Calculated properties

At the HSE06 level, a F substitutional on O (F_O) in PbFCl-type EuOCl (1 in 8) (remark: doubtful: the run may have ended in a false, metastable or unconverged electronic or spin state) shows a substitution energy E_sub of -1.46 eV.